DFT results

Calculations on the point defect Ga_{Sn} in SnSi₂Ge₃ (P3m1, #156) (1-in-4 replacement) with PBE yield an a-axis length of 4.055 Å, a c lattice constant of 10.11 Å, an average distance from the impurity site to the 4 nearest atoms of 2.467 Å and a change in cell volume per atom of -2.276 %. With r2SCAN, we obtain for the point defect As_{Si} (site 1 of 4) in Pt₃TiSi₄ (Pm, #6) (1-in-16 replacement) a near-Fermi-level density of states (DOS, window half-width ≈ 0.4 eV) of 0.454 states/eV per atom. With PBE+D3(BJ), we obtain for ordered W₀.₅Mo₀.₅O₂ (Cm, #8) an a-axis length of 10.10 Å, a b-axis lattice constant of 2.818 Å, a c lattice constant of 4.881 Å, a mass density of 8.330 g/cm^3, an average nearest-neighbor distance of 2.029 Å and an angle β between the conventional lattice vectors a and c of 99.27 deg. With r2SCAN, we obtain for a sheet of ScGeBiTe4 (remark: doubtful) a valence band maximum below the vacuum level of 6.0 eV.